Simulation summary

| formula | system | functional | remark | result |
|---|---|---|---|---|
| an O vacancy holding two H in amorphous Ga-Zn oxide (Ga:Zn = 2:1) | mean over sites | HSE06 | a learned potential made the glass; not checked against measurements | reaction energy per H atom for vacancy filling by H2 gas (negative if favourable), vacancy charge 0 empty and 0 filled, E_F at the conduction band minimum 0.09 eV; reaction energy per H atom for vacancy filling by H2 gas (negative if favourable), vacancy charge +2 empty and 0 filled, E_F at the conduction band minimum -0.42 eV |
| O vacancy holding two H in amorphous InGaZnO4 (cooled at 270 K/ps) | averaged over sites | HISS | a learned potential made the glass; not checked against measurements | reaction energy per H atom for vacancy filling by H2 gas (negative if favourable), vacancy charge 0 empty and 0 filled, E_F at the conduction band minimum 0.04 eV; reaction energy per H atom for vacancy filling by H2 gas (negative if favourable), vacancy charge +2 empty and 0 filled, E_F at the conduction band minimum -0.32 eV |
| an O vacancy holding one H in amorphous In-Zn oxide (In:Zn = 2:1) | mean over 7 sites with 3 In + 1 Zn around the site | HSE06 | a learned potential made the glass; not checked against measurements | reaction energy per H atom for vacancy filling by H2 gas (negative if favourable), vacancy charge +2 empty and +1 filled, E_F at the conduction band minimum 0.18 eV |
| an O vacancy holding two H in amorphous In-Ga-Zn oxide (In:Ga:Zn = 1:4:1) | mean over sites | HISS | a learned potential made the glass; not checked against measurements | reaction energy per H atom for vacancy filling by H2 gas (negative if favourable), vacancy charge 0 empty and 0 filled, E_F at the conduction band minimum 0.04 eV; reaction energy per H atom for vacancy filling by H2 gas (negative if favourable), vacancy charge +2 empty and 0 filled, E_F at the conduction band minimum -0.57 eV |
| V_O+2H complex in a-GaZnO (Ga:Zn = 1:1) | averaged over sites | HSE06 (relaxed in HSE06) | a learned potential made the glass; not checked against measurements | reaction energy per H atom for vacancy filling by H2 gas (negative if favourable), vacancy charge 0 empty and 0 filled, E_F at the conduction band minimum 0.10 eV; reaction energy per H atom for vacancy filling by H2 gas (negative if favourable), vacancy charge +2 empty and 0 filled, E_F at the conduction band minimum -0.56 eV |
| V_O+2H complex in a-InGaO (In:Ga = 1:2) | averaged over sites | HISS | a learned potential made the glass; not checked against measurements | reaction energy per H atom for vacancy filling by H2 gas (negative if favourable), vacancy charge 0 empty and 0 filled, E_F at the conduction band minimum 0.00 eV; reaction energy per H atom for vacancy filling by H2 gas (negative if favourable), vacancy charge +2 empty and 0 filled, E_F at the conduction band minimum -0.40 eV |
| one H sitting in an O vacancy of amorphous Ga-Zn oxide having Ga:Zn = 1:5 | mean over 5 sampled sites with 4 Zn nearby | HSE06 | a learned potential made the glass; not checked against measurements | reaction energy per H atom for vacancy filling by H2 gas (negative if favourable), vacancy charge 0 empty and +1 filled, E_F at the conduction band minimum -0.14 eV; reaction energy per H atom for vacancy filling by H2 gas (negative if favourable), vacancy charge +2 empty and +1 filled, E_F at the conduction band minimum -1.15 eV |
| an O vacancy holding one H in amorphous In2O3 | mean over sites | HISS | a learned potential made the glass; not checked against measurements | reaction energy per H atom for vacancy filling by H2 gas (negative if favourable), vacancy charge 0 empty and +1 filled, E_F at the conduction band minimum -0.63 eV; reaction energy per H atom for vacancy filling by H2 gas (negative if favourable), vacancy charge +2 empty and +1 filled, E_F at the conduction band minimum -0.21 eV |
| V_O+2H complex in a-InGaO (In:Ga = 1:5) | averaged over sites | HISS | a learned potential made the glass; not checked against measurements | reaction energy per H atom for vacancy filling by H2 gas (negative if favourable), vacancy charge 0 empty and 0 filled, E_F at the conduction band minimum -0.02 eV; reaction energy per H atom for vacancy filling by H2 gas (negative if favourable), vacancy charge +2 empty and 0 filled, E_F at the conduction band minimum -0.72 eV |
| one H sitting in an O vacancy of amorphous In-Ga oxide having In:Ga = 1:1 | averaged over sites | HSE06 | a learned potential made the glass; not checked against measurements | reaction energy per H atom for vacancy filling by H2 gas (negative if favourable), vacancy charge 0 empty and +1 filled, E_F at the conduction band minimum -0.26 eV; reaction energy per H atom for vacancy filling by H2 gas (negative if favourable), vacancy charge +2 empty and +1 filled, E_F at the conduction band minimum -0.31 eV |
| two H sitting in one O vacancy of amorphous In-Ga-Zn oxide having In:Ga:Zn = 1:1:4 | averaged over sites | HISS | a learned potential made the glass; not checked against measurements | reaction energy per H atom for vacancy filling by H2 gas (negative if favourable), vacancy charge 0 empty and 0 filled, E_F at the conduction band minimum -0.08 eV; reaction energy per H atom for vacancy filling by H2 gas (negative if favourable), vacancy charge +2 empty and 0 filled, E_F at the conduction band minimum -0.57 eV |
| two H sitting in one O vacancy of amorphous In-Ga-Zn oxide having In:Ga:Zn = 2:1:1 | averaged over sites | HSE06 | a learned potential made the glass; not checked against measurements | reaction energy per H atom for vacancy filling by H2 gas (negative if favourable), vacancy charge 0 empty and 0 filled, E_F at the conduction band minimum 0.24 eV; reaction energy per H atom for vacancy filling by H2 gas (negative if favourable), vacancy charge +2 empty and 0 filled, E_F at the conduction band minimum 0.17 eV |
| two H sitting in one O vacancy of amorphous In-Ga-Zn oxide having In:Ga:Zn = 2:1:2 | averaged over sites | HISS | a learned potential made the glass; not checked against measurements | reaction energy per H atom for vacancy filling by H2 gas (negative if favourable), vacancy charge 0 empty and 0 filled, E_F at the conduction band minimum 0.07 eV; reaction energy per H atom for vacancy filling by H2 gas (negative if favourable), vacancy charge +2 empty and 0 filled, E_F at the conduction band minimum -0.19 eV |
| V_O+2H complex in a-GaZnO (Ga:Zn = 5:1) | averaged over sites | HSE06 (relaxed in HSE06) | a learned potential made the glass; not checked against measurements | reaction energy per H atom for vacancy filling by H2 gas (negative if favourable), vacancy charge 0 empty and 0 filled, E_F at the conduction band minimum 0.25 eV; reaction energy per H atom for vacancy filling by H2 gas (negative if favourable), vacancy charge +2 empty and 0 filled, E_F at the conduction band minimum -0.38 eV |
| an O vacancy holding one H in amorphous In-Ga oxide (In:Ga = 2:1) | mean over sites | HSE06 (relaxed in HSE06) | a learned potential made the glass; not checked against measurements | reaction energy per H atom for vacancy filling by H2 gas (negative if favourable), vacancy charge 0 empty and +1 filled, E_F at the conduction band minimum -0.60 eV |
| an O vacancy holding two H in amorphous In-Ga-Zn oxide (In:Ga:Zn = 3:1:2) | mean over sites | HSE06 (relaxed in HSE06) | a learned potential made the glass; not checked against measurements | reaction energy per H atom for vacancy filling by H2 gas (negative if favourable), vacancy charge 0 empty and 0 filled, E_F at the conduction band minimum 0.33 eV; reaction energy per H atom for vacancy filling by H2 gas (negative if favourable), vacancy charge +2 empty and 0 filled, E_F at the conduction band minimum 0.31 eV |
| one H sitting in an O vacancy of amorphous In-Zn oxide having In:Zn = 1:3 | averaged over sites | HSE06 (relaxed in HSE06) | a learned potential made the glass; not checked against measurements | reaction energy per H atom for vacancy filling by H2 gas (negative if favourable), vacancy charge 0 empty and +1 filled, E_F at the conduction band minimum -0.60 eV; reaction energy per H atom for vacancy filling by H2 gas (negative if favourable), vacancy charge +2 empty and +1 filled, E_F at the conduction band minimum -0.35 eV |
| one H substituting for O in amorphous In-Ga-Zn oxide (In:Ga:Zn = 1:1:2) | average of 3 sites, each surrounded by 2 Ga + 1 Zn | HSE06 | a learned potential made the glass; not checked against measurements | reaction energy per H atom for vacancy filling by H2 gas (negative if favourable), vacancy charge +2 empty and +1 filled, E_F at the conduction band minimum -0.38 eV |
| one H sitting in an O vacancy of amorphous In-Zn oxide having In:Zn = 5:1 | average of 3 sites, each surrounded by 3 In + 1 Zn | HSE06 | a learned potential made the glass; not checked against measurements | reaction energy per H atom for vacancy filling by H2 gas (negative if favourable), vacancy charge +2 empty and +1 filled, E_F at the conduction band minimum 0.00 eV; reaction energy per H atom for vacancy filling by H2 gas (negative if favourable), vacancy charge 0 empty and +1 filled, E_F at the conduction band minimum -0.85 eV |
| an O vacancy holding one H in amorphous In-Ga-Zn oxide (In:Ga:Zn = 3:2:1) | mean over 3 sites with 2 In + 2 Ga around the site | HSE06 | a learned potential made the glass; not checked against measurements | reaction energy per H atom for vacancy filling by H2 gas (negative if favourable), vacancy charge +2 empty and +1 filled, E_F at the conduction band minimum -0.31 eV |
| two H sitting in one O vacancy of amorphous In-Ga-Zn oxide having In:Ga:Zn = 5:1:6 | averaged over sites | DD-PBE0 | a learned potential made the glass; not checked against measurements | reaction energy per H atom for vacancy filling by H2 gas (negative if favourable), vacancy charge 0 empty and 0 filled, E_F at the conduction band minimum 0.23 eV; reaction energy per H atom for vacancy filling by H2 gas (negative if favourable), vacancy charge +2 empty and 0 filled, E_F at the conduction band minimum 0.03 eV |
| one H substituting for O in amorphous In-Ga-Zn oxide (In:Ga:Zn = 4:1:1) | averaged over sites | HSE06 | a learned potential made the glass; not checked against measurements | reaction energy per H atom for vacancy filling by H2 gas (negative if favourable), vacancy charge 0 empty and +1 filled, E_F at the conduction band minimum -0.60 eV; reaction energy per H atom for vacancy filling by H2 gas (negative if favourable), vacancy charge +2 empty and +1 filled, E_F at the conduction band minimum 0.11 eV |